First-principles data

1. Mo2S6W, isolated sheet, +4.5% in-plane biaxial strain: HSE06 electron affinity 4.96 eV
2. Ga2InSe2Te, isolated sheet, uniaxial ΔL/L0 = +2% along the in-plane direction orthogonal to a shortest lattice vector: LDA (remark: doubtful) electron affinity 4.19 eV
3. tin disulfide (SnS2), isolated sheet, -1.2% in-plane biaxial strain: PBEsol electron affinity 5.14 eV
4. ordered In0.75Ga0.25Te, isolated sheet, uniaxial strain of -0.75% parallel to the shortest primitive vector: PBEsol (remark: doubtful) electron affinity 4.00 eV
5. B3GaN2P2, isolated sheet: r2SCAN (remark: doubtful) electron affinity 3.43 eV
6. GST124 (GeSb2Te4), isolated sheet, uniaxial strain of -1% parallel to the shortest primitive vector: LDA (remark: doubtful) electron affinity 4.85 eV
7. titanium disulfide (TiS2), isolated sheet, +2% in-plane biaxial strain: PBEsol electron affinity 5.73 eV
8. Sn2SeTe, sheet, -1.2% biaxial strain in its plane: r²SCAN-L electron affinity 3.40 eV